Calculated properties

* bare Si(100) p(2×2) surface with tilted dimers, C atom (bonded to 3 H and C; C-C 1.53 Å; one of 2 alike) of intact adsorbed GaEt3, coverage 0.85 per nm²: HSE06 ΔSCF on r2SCAN+rVV10 geometries (remark: not checked against measurements; at best metastable, as a reacted form is lower) ΔBE(C 1s) vs. C bonded to 3 H and C in GaEt3(g) -1.44 eV
* Mo(110), with half a layer of O in threefold hollows (2×1), C atom (in CHO2; bonded to H and 2 O) of reacted HCOOH (split into CHO2 (on Mo) and H (on O)), coverage 0.89 per nm²: r2SCAN ΔSCF on r2SCAN+rVV10 geometries (remark: not checked against measurements; other products may be lower) C 1s XPS chemical shift with respect to C bound to H and 2 O in gas-phase HCOOH, aligned to the vacuum level by adding the adsorbate-free surface's work function -3.58 eV, initial-state part of the C 1s shift (relative to C bonded to H and 2 O in gaseous HCOOH, after adding the adsorbate-free surface's work function) 1.33 eV, final-state (screening) part of the C 1s shift (relative to C bonded to H and 2 O in gaseous HCOOH, after adding the adsorbate-free surface's work function) -4.91 eV
* hydroxylated α-Al₂O₃(0001) termination with 15.3 μ-OH/nm², C atom (bonded to 3 H and Al; one of 2 alike) of intact adsorbed AlMe2Cl, coverage 0.73 per nm²: r2SCAN ΔSCF on r2SCAN+rVV10 geometries (remark: not checked against measurements) C 1s XPS chemical shift vs. gas-phase Al(CH3)2Cl (its C bonded to 3 H and Al) -2.53 eV, initial-state part of the C 1s shift (relative to C bonded to 3 H and Al in gaseous AlMe2Cl) -1.63 eV, final-state (screening) part of the C 1s shift (relative to C bonded to 3 H and Al in gaseous AlMe2Cl) -0.90 eV
* dried a-SiO₂ with strained, exposed Si atoms and 1.4 free OH groups per nm², C atom (bonded to H, N and C, and to Si of the surface) of intact adsorbed pyrrole, coverage 0.69 per nm²: PBEsol ΔSCF on r2SCAN+rVV10 geometries (remark: not checked against measurements; one small patch, and a learned potential made the glass; the surface is metastable, as it has a lower form) core-level C 1s binding-energy shift (relative to C bonded to H, N and C in gaseous pyrrole) 1.31 eV
* (0001) surface of ruthenium with every fcc hollow occupied by one hydrogen atom, C atom (in C2H5O; bonded to 2 H, O and C) of reacted MeCHO (turned into C2H5O (with H from the slab, on Ru)), coverage 0.99 per nm²: PBEsol ΔSCF on r2SCAN+rVV10 geometries (remark: not checked against measurements; other products may be lower) core-level C 1s binding-energy shift (relative to C bonded to H, O and C in gaseous MeCHO, after adding the adsorbate-free surface's work function) -2.96 eV
* OH-terminated m-HfO₂(1̄11) (terminal OH: 2.3 nm⁻², bridging OH: 2.3 nm⁻²), C atom (in C2H3O2; bonded to 2 O and C) of reacted acetic acid (split into C2H3O2 (on Hf) and H (on O)), coverage 0.76 per nm²: PBEsol ΔSCF on r2SCAN+rVV10 geometries (remark: not checked against measurements; other products may be lower; less sure, as electrons probably drifted into a level that the hole pulls down) BE(C 1s) − BE(C 1s, C bonded to 2 O and C in AcOH gas) -1.40 eV